Formula, System, Method, Shortest Ir-Ir bond distance [angstrom], Ir-Ir bond length (max) [angstrom], Distance from surface Ir to the bonded N atom of the adsorbate [angstrom]
"O-covered Ir(111) (0.25 ML, fcc sites, 2×2)", "surface Ir atom (bonded to 9 Ir, and to N of the adsorbate; 1.2 Å below the adsorbate-free surface's top heavy atom) beside intact adsorbed NH2, coverage 0.98 × 10¹⁴ cm⁻²", r2SCAN+rVV10, 2.68, 2.82, 2.05